compound & symmetry & system & functional & remark & result \\
\hline
amorphous InGaZnO4 surface bearing 6.9 OH groups per nm² & - & reaction HfCl4 → HfCl3* + Cl* at a full inhibitor layer of (dimethylamino)trimethylsilane (bound by SiMe3(NMe2) + H* → SiC3H9* + C2H7N; 3.4 per nm²), 1.16 nm² periodic slab model & HSE06-D3(BJ)//r2SCAN+rVV10 & not checked against measurements; one patch of a glass that a learned potential made; the slab has a lower form & reaction energy (from the separated reactants to the adsorbed products) 0.60 eV \\
wurtzite-type GaN with calcium substituted on 8.33% and tin on 8.33% of the cation sites & - & cell and ions relaxed to zero stress, single Ga40Ca4Sn4N48 SQS cell & r2SCAN+rVV10 & - & density 5.885 g/cm³; effective polar phonon frequency (perpendicular to c) 523 cm-1; effective polar phonon frequency (along c) 482 cm-1 \\
orthorhombic Pd2Tl & Pnma & structure optimized with r2SCAN, axes chosen so that c > a > b & DFT-PBEsol & - & mean Fermi velocity 6.23 ×10⁵ m/s \\
the product complex of the gas-phase ligand exchange Cu(Me-amd) + Si2H6 → CuH + CH3NC(CH3)N(CH3)SiH2SiH3 & - & singlet; Me-amd: N,N'-dimethylacetamidinate & ωB97X-D3(BJ) & - & Cu-N distance (bond that the reaction breaks) 1.95 Å; Cu-N Mayer bond order (bond that the reaction breaks) 0.49; Si-H distance (bond that the reaction breaks) 3.42 Å; Si-H Mayer bond order (bond that the reaction breaks) 0.00; Cu-H distance (bond that the reaction forms) 1.52 Å; Cu-H Mayer bond order (bond that the reaction forms) 0.94 \\
CH3OH/Ru(10-15) adsorption system & - & - & detailed balance with unit sticking on optB88-vdW//rev-vdW-DF2 & the same calculation in rev-vdW-DF2 missed its lab check on binding energies & log10 of the desorption rate constant in s⁻¹ (200 °C) 5.7; log10 of the desorption rate constant in s⁻¹ (300 °C) 7.4; log10 of the desorption rate constant in s⁻¹ (400 °C) 8.6 \\
gaseous PO(OMe)2 & - & name: dimethoxooxophosphorus & binary-encounter-Bethe (BEB) theory on Hartree-Fock orbitals with an ωB97M-V threshold & not checked against measurements & electron-impact ionization rate coefficient (Maxwellian electrons, kT = 2 eV) 1.6e-16 m³/s; electron-impact ionization rate coefficient (Maxwellian electrons, kT = 3 eV) 1.4e-15 m³/s; electron-impact ionization rate coefficient (Maxwellian electrons, kT = 5 eV) 1e-14 m³/s; electron-impact ionization rate coefficient (Maxwellian electrons, kT = 10 eV) 6.5e-14 m³/s \\
surface-bound RuI3 on aluminum-terminated RuAl(100) & - & - & detailed balance with unit sticking on rev-vdW-DF2 & this method missed its lab check on binding energies; some starts fell apart, so it may be short-lived & log10 of the desorption rate constant in s⁻¹ (200 °C) -41.9; log10 of the desorption rate constant in s⁻¹ (300 °C) -31.4; log10 of the desorption rate constant in s⁻¹ (400 °C) -24.1 \\
amorphous In-Ga oxide (In:Ga = 1:1) & - & Ga atom (bonded to 4 O; 2.31 Å from the defect) at interstitial H (charge -1; as a hydroxyl; nearest metals Ga at 2.3 Å, In at 2.5 Å, In at 2.8 Å, In at 3.1 Å and In at 3.4 Å) & DFT-r2SCAN & such values missed their lab check; a learned potential made the glass; metals trap two of the electrons, and in HSE06 such forms are almost never as stable as charge +1; includes a lasting rearrangement of the glass & quadrupole coupling C_Q of ⁷¹Ga 13.4 MHz; field-gradient asymmetry η 0.87 \\
initially bare monoclinic HfO2(-111), then modified (O replaced by 2 F: 5.3 per nm²) & - & recoil ejection of HfF from the surface, kick along the outward normal to the group HfF as a whole, which has 3 Hf-O and 4 Hf-F bonds to the surface and whose Hf lies 1.86 Å below the highest atom, 1.31 nm² cell at 0 K, one trajectory after a recoil of 20.54 eV & r2SCAN molecular dynamics & may be off, as the trajectory didn't conserve energy well & rise of the HfF (at 113.55 fs) 3.51 Å; rise of the HfF (at 142.77 fs) 4.04 Å; rise of the HfF (at 171.8 fs) 4.54 Å; rise of the HfF (at 198.38 fs) 5.01 Å; rise of the HfF (at 234.59 fs) 5.54 Å \\
amorphous SiO2 with 4.1 OH per nm² & - & reaction [C5H13O2Si]* + Mo(cht)(CO)3 → [C5H13O2Si]Mo(cht)(CO)2* + CO (Mo(cht)(CO)3 = tricarbonyl(cycloheptatriene)molybdenum) at a full inhibitor layer of trimethoxy(propyl)silane (bound by Si(nPr)(OMe)3 + H* → SiC5H13O2* + CH4O; 2.8 per nm²), less one molecule per cell,, 1.45 nm² cell, gas at 10 Pa & transition-state theory on optB88-vdW//r2SCAN+rVV10 & not checked against measurements; from a constrained structure, not a true saddle; one patch of a glass that a learned potential made; the constraint may raise the top; the slab has a lower form; with estimated vibrations & log10 of the rate constant of the reaction from the adsorbed state in s⁻¹ (250 °C) -8.0 \\
V–Pt pair (neutral atoms, isolated) & - & vs. E_cm, classical scattering on the repulsive part of V(r), lowest state found & scalar-relativistic CCSD(T) & not checked against measurements; less sure, as one determinant describes the pair poorly & momentum-transfer cross section (at 100 eV) 4.11 Å²; momentum-transfer cross section (at 300 eV) 2.70 Å²; momentum-transfer cross section (at 1000 eV) 1.56 Å²; momentum-transfer cross section (at 3000 eV) 0.848 Å² \\
t-phase HfO2 (P42/nmc) with 6.25% Sc (cation-site basis) and 1.56% compensating O vacancies (O-site basis) & - & coherent with the (111) plane of the polar phase at +1% biaxial strain, in its own most stable orientation, one SQS supercell (Hf30Sc2O63) & r2SCAN+rVV10 & this method missed its lab check; the tetragonal cell is distorted, and is tetragonal only on average & mean static permittivity (at fixed strain) 29.7; static permittivity normal to the film (at fixed strain, with its fourfold axis at about 55° to the film's normal) 30.6; lowest principal static permittivity (at fixed strain) 19.9; middle principal static permittivity (at fixed strain) 33.4; highest principal static permittivity (at fixed strain) 36.0 \\